Simulation summary

A defect pair of the silicon vacancy and carbon replacing silicon in α-quartz silicon(IV) oxide (P3221) (charge 0, atom: Si with 4 O at 1.59 to 1.70 Å, 1.6 Å from the defect) was studied in r2SCAN meta-GGA, where its ground-state partial charge on silicon from Bader analysis equals 3.22 e and its change in Si Bader charge relative to the perfect crystal equals -0.01 e.
Within r2SCAN on r2SCAN+rVV10 geometries, a surface Si atom (bonded to H and 2 Si, and to O of the adsorbate; 0.1 Å above the adsorbate-free surface's top heavy atom) beside reacted SO2 (inserted into a surface Si-Si bond) on Si(100)-(2×1), with one H on each dimer atom (coverage 0.85 per nm²) (remark: other products may be lower) is found to have an initial-state Bader charge of Si (no core hole) of 1.39 e and a q_Bader(Si) with the core hole (hole charge included) of 0.44 e.